First-principles data

TPSS run on PbInTlCaBr6 [R3, No. 146] finished: mixing enthalpy with respect to R3 CaIn2PbBr6 and R3 CaTl2PbBr6 = -0.149 meV/atom